First-principles data

Task: estimate the harmonic transition-state theory on rev-vdW-DF2 result for the reaction Ru(EtCp)2* → Ru(cyclo[C(CHCH3)CHCHCHCH])(EtCp)* + H* on Ru(0001) precovered with 7.5 CO per nm² (1.59 nm² cell) (remark: this method missed its lab check on clean surfaces' barriers; any barrier to entering the layer is left out; may be too fast, as any rise to the separated fragments isn't counted).
Answer: log10 of the reaction probability per collision from the gas (300 °C, if the layer doesn't block it) 0.0

Q: What does harmonic transition-state theory on rev-vdW-DF2 give for the reaction MoCp2Cl2* → MoCp2Cl* + Cl* on Mo(110) precovered with 11.4 H per nm² (1.75 nm² cell) (remark: this method missed its lab check on clean surfaces' barriers; any barrier to entering the layer is left out; may be too fast, as any rise to the separated fragments isn't counted)?
A: The log10 of the reaction probability per collision from the gas (300 °C, if the layer doesn't block it) is 0.0.